Calculated properties

formula & symmetry & method & theoretical onset above band gap [eV] & onset of direct absorption at 10 per μm [eV] & direct absorption at 589 nm [per μm] & efficiency of an ideal solar cell 0.5 μm thick by direct absorption [%] \\
\hline
Na$_{3}$Bi$_{2}$MnS$_{6}$ & No. 12 & r²SCAN shifted to the HSE06 gap & 0.12 & 1.99 & 9.4 & 12.3 \\